{"compound": "Mg2Pt3Pd8", "space_group": "P-1", "system": "neutral Pd vacancy (next to 2 Mg, 8 Pd and 2 Pt), 26-atom simulation cell", "method": "HSE", "density of states N(E) averaged over approximately EF ± 0.4 eV [states/eV per atom]": 0.728}
{"compound": "Ag3CuAl3", "space_group": "I4mm", "system": "Pb substituting for Ag (next to 4 Ag, 5 Al and 4 Cu), 1 in 15", "method": "r²SCAN", "substitution energy [eV]": 1.59}
{"compound": "AcLaS4", "system": "thin (010)-oriented layer, around 8 Å in thickness, indices relative to the ordered structure's axes, outermost Ac exchanged for Lu", "method": "r²SCAN", "E_vac − E_VBM [eV]": 4.85}
{"compound": "BNbO4", "space_group": "F-43m", "system": "F-for-O substitution, site fraction 1/16", "method": "r²SCAN", "substitution energy [eV]": 1.49}
{"compound": "Ag4BiSb", "space_group": "F-43m", "system": "Ge substituting for Bi, 1 in 4", "method": "DFT-LDA", "density of states N(E) averaged over approximately EF ± 0.4 eV [states/eV per atom]": 0.399}
{"compound": "tetragonal perovskite SnTiO3", "space_group": "P4mm", "method": "r2SCAN+rVV10", "G_VRH [GPa]": 45.10, "Young's modulus (Voigt–Reuss–Hill average) [GPa]": 114.9, "elastic constant C11 [GPa]": 207.2, "elastic constant C12 [GPa]": 94.95}
{"compound": "Li5CuO4", "space_group": "C2/m", "system": "(100) face, thickness t = 8.9 Å", "method": "HSE", "E_vac − E_CBM [eV]": 4.09}
{"compound": "Ni5AlSe2", "system": "sheet", "method": "PBEsol+DMFT", "largest lasting magnetic moment of any d shell in the paramagnetic regime [μB]": 0.059, "max. d-shell μ_inst [μB]": 0.977}
{"compound": "Ba3Mg2Al7", "space_group": "C2/m", "system": "Cd substituting for Mg, 1 in 6", "method": "HSE", "density of states N(E) averaged over approximately EF ± 0.4 eV [states/eV per atom]": 0.368}
{"compound": "AgZnGa", "space_group": "I4mm", "method": "HSE", "density of states N(E) averaged over approximately EF ± 0.4 eV [states/eV per atom]": 0.211}
{"compound": "YAgSnTe3", "space_group": "P21/m", "system": "(010) face, thickness t = 8.5 Å", "method": "HSE", "E_vac − E_CBM [eV]": 4.11}
{"compound": "CaNi2Zn3", "space_group": "P6/mmm", "system": "Sn-for-Zn substitution (site 1 of 2), with 5.56% tin", "method": "r2SCAN+rVV10", "density of states N(E) averaged over approximately EF ± 0.4 eV [states/eV per atom]": 0.450}
{"compound": "MgCuAgI4", "space_group": "I-4", "method": "r²SCAN", "enthalpy of formation [eV/atom]": -0.78}
{"compound": "PdAu3Al", "space_group": "C2/m", "system": "neutral Au self-interstitial, 30 atoms per supercell, pure elements as reference", "method": "PET-OMAD-S (machine-learned potential)", "E_f [eV]": 2.63}
{"compound": "NiPSe3", "space_group": "C2/m", "system": "sheet, 1 layer", "method": "r²SCAN", "remark": "not the ground state", "magnetic moment [μB/atom]": 0.40}
{"compound": "Sr8Ag", "space_group": "I4/mmm", "system": "(100) face, thickness t = 13.7 Å", "method": "GGA-PBEsol", "theoretical energy gap [eV]": 0.00}
{"compound": "NbV2C", "space_group": "Cmcm", "system": "(010) surface, 13.2 Å film", "method": "GGA-PBEsol", "density of states N(E) averaged over approximately EF ± 0.2 eV [states/eV per atom]": 0.777}
{"compound": "Ru4NiAl5", "space_group": "P4/mmm", "system": "(101) face, thickness t = 11.7 Å", "method": "DFT-LDA", "theoretical energy gap [eV]": 0.00}
{"compound": "Re3P4", "space_group": "P-1", "system": "neutral P vacancy (next to 1 P and 4 Re), 35-atom simulation cell, Re-rich chemical potentials", "method": "HSE", "remark": "doubtful: it includes the strain energy of another functional's geometry", "E_f [eV]": 2.91}
{"compound": "Sn5Ge5Si2", "space_group": "P3m1", "system": "Al-for-Ge substitution (site 1 of 5), site fraction 1/15", "method": "DFT-LDA", "theoretical energy separation between the highest filled and lowest empty states [eV]": 0.000}
{"compound": "TiTa", "space_group": "Cmmm", "system": "(100) face, thickness t = 9.3 Å", "method": "GGA-PBEsol", "density of states N(E) averaged over approximately EF ± 0.2 eV [states/eV per atom]": 1.762}
{"compound": "SrIr4Ga2Ge4", "system": "thin (001)-oriented layer, approximately 9 Å thick, indexed in the unit cell of the ordered structure", "method": "GGA-PBEsol", "density of states N(E) averaged over approximately EF ± 0.2 eV [states/eV per atom]": 0.421}
{"compound": "Mg2Zr2Ti", "space_group": "I4/mmm", "system": "neutral Mg vacancy, 65-atom simulation cell", "method": "DFT-LDA", "density of states N(E) averaged over approximately EF ± 0.4 eV [states/eV per atom]": 0.774}
{"compound": "Y2ScInN4", "space_group": "Pmm2", "system": "(110) face, thickness t = 8.4 Å", "method": "HSE", "theoretical smallest direct gap [eV]": 1.087}
{"compound": "CaCu2Al2", "space_group": "I4/mmm", "system": "neutral Cu vacancy (4-fold site), 30-atom cell, from the pure elements", "method": "r²SCAN", "E_f [eV]": 0.61}
{"compound": "GeSiC", "space_group": "Cm", "system": "(010) face, thickness t = 5.0 Å", "method": "GGA-PBEsol", "surface formation energy [J/m^2]": 1.31}
{"compound": "NbOCl2Br", "space_group": "C2", "system": "S-for-Br substitution, site fraction 1/6", "method": "HSE06+D3(BJ)", "theoretical energy separation between the highest filled and lowest empty states [eV]": 1.818, "total magnetic moment per cell [μB]": 1, "largest single-site spin moment (m_max) [μB]": 0.653}
{"compound": "Nb2MoVS8", "space_group": "Pmm2", "method": "HISS", "largest single-site spin moment (m_max) [μB]": 1.598}
{"compound": "Mg7Au", "space_group": "Fm-3m", "method": "r²SCAN", "remark": "doubtful", "density of states N(E) averaged over approximately EF ± 0.4 eV [states/eV per atom]": 0.455}
{"compound": "InAlSe2", "space_group": "Cc", "method": "GGA-PBEsol", "harmonic mean of the directional hole effective masses [m0]": 0.510, "G_VRH [GPa]": 14.81, "Young's modulus (Voigt–Reuss–Hill average) [GPa]": 37.55, "VRH Poisson's ratio": 0.268, "polycrystalline P-wave velocity [km/s]": 3.111}
{"compound": "La3IrNi2Zn3", "space_group": "P-62m", "method": "HSE", "remark": "doubtful: it includes the strain energy of another functional's geometry", "enthalpy of formation [eV/atom]": -0.45}
{"compound": "Ca2Cu4ZnGe3", "space_group": "P-4m2", "system": "neutral Cu vacancy (site 2 of 3), 30-atom simulation cell", "method": "DFT-LDA", "density of states N(E) averaged over approximately EF ± 0.4 eV [states/eV per atom]": 0.418}